Simulation summary

| crystal | symmetry | case | functional | result |
|---|---|---|---|---|
| Be₂F₃I | Cm, #8 | +1.5% uniaxial strain along [010] | HSE06+D3 | longest distance from Be to its first shell of neighbours 1.572 Å; mean transverse strain -0.359 % |
| BeCuGaSe₃ | Cc, #9 | -1% biaxial strain in the (001) plane | DFT-HSE06 | longest distance from Be to its first shell of neighbours 2.274 Å; strain normal to the (001) plane 0.348 % |
| BeP2 | P21/c | +1% biaxial strain in the (010) plane | DFT-HSE06 | longest distance from Be to its first shell of neighbours 2.233 Å; strain normal to the (010) plane -0.416 % |